gamma-Cu<sub>9</sub>Al<sub>4</sub>, neutral missing Cu atom (site 4 of 6), 52-site supercell, μ_Al at the Al-rich limit | r²SCAN+D4 (remark: doubtful) | formation energy 0.59 eV
orthorhombic Hf<sub>2</sub>WIrO<sub>8</sub> (space group Cmm2, #35), neutral missing Hf atom (site 2 of 2), relative to the pure elements, supercell of 24 atoms | r2SCAN meta-GGA (remark: doubtful) | formation energy 8.09 eV
KCuS (space group P63/mmc), neutral Cu vacancy, 24-atom cell, from the pure elements | r²SCAN+D4 | formation energy 0.06 eV
Ta2Pd (space group Fmmm), neutral Ta-on-Pd antisite, 27-atom cell, Ta-rich | r²SCAN-L (remark: doubtful: it includes the strain energy of another functional's geometry) | formation energy 1.12 eV
monoclinic RhAgP<sub>2</sub>O<sub>8</sub> (space group C2/m, #12), neutral missing O atom (site 2 of 3), relative to the pure elements, supercell of 36 atoms | MACE-MPA-0 (machine-learned potential) | formation energy 2.66 eV
trigonal Sn<sub>3</sub>GeSi<sub>8</sub> (space group P3m1, #156), neutral missing Sn atom (next to 3 Ge and 1 Sn), relative to the pure elements, supercell of 48 atoms | mBEEF (remark: doubtful: it includes the strain energy of another functional's geometry) | formation energy 2.21 eV
trigonal Hf<sub>3</sub>ZrS<sub>5</sub>Se<sub>3</sub> (space group P3m1, #156), neutral S-on-Se antisite defect (site 2 of 3), relative to the pure elements, supercell of 36 atoms | HSE06+D3(BJ) (remark: doubtful: it includes the strain energy of another functional's geometry) | formation energy -0.43 eV
Ti<sub>2</sub>SiAsTe<sub>2</sub>, neutral missing Te atom in a sheet, relative to the pure elements, supercell of 24 atoms | DFT-LDA (remark: doubtful: it includes the strain energy of another functional's geometry) | formation energy 2.72 eV
tetragonal Pd<sub>5</sub>Se<sub>8</sub> (space group I-4m2, #119), neutral missing Se atom (3-fold site), 26-site supercell, μ_Pd at the Pd-rich limit | r²SCAN+SOC (remark: doubtful: it includes the strain energy of another functional's geometry) | formation energy 0.38 eV
orthorhombic ScPdP (space group Pnma, #62), neutral Pd-on-Sc antisite defect, relative to the pure elements, supercell of 24 atoms | r2SCAN meta-GGA | formation energy 3.42 eV
FeMn2S4 (space group Cm), neutral Fe vacancy, 28-atom cell, from the pure elements | DFT-LDA (remark: doubtful: it includes the strain energy of another functional's geometry) | formation energy 1.82 eV
monoclinic Ba<sub>2</sub>VS<sub>4</sub> (space group P2<sub>1</sub>/m, #11), neutral missing S atom (site 2 of 3), relative to the pure elements, supercell of 28 atoms | DFT (PBEsol) | formation energy 3.57 eV
tetragonal FePt<sub>4</sub>PdP (space group P4/mmm, #123), neutral Pt-on-Pd antisite defect, relative to the pure elements, supercell of 28 atoms | DFT (PBEsol) (remark: not the ground state) | formation energy 0.03 eV
monoclinic Cd<sub>5</sub>Hg<sub>2</sub>ZnS<sub>8</sub> (space group Cm, #8), neutral Zn-on-Hg antisite defect (site 2 of 2), relative to the pure elements, supercell of 48 atoms | DFT (PBEsol) | formation energy -1.16 eV
rhombohedral Sc<sub>4</sub>RuInGa<sub>2</sub> (space group R-3m, #166), neutral missing Ga atom, relative to the pure elements, supercell of 32 atoms | r2SCAN meta-GGA | formation energy 1.54 eV
tetragonal Y<sub>2</sub>NiZn<sub>7</sub> (space group P-4m2, #115), neutral missing Zn atom (site 5 of 5), relative to the pure elements, supercell of 30 atoms | r²SCAN+rVV10 | formation energy 0.99 eV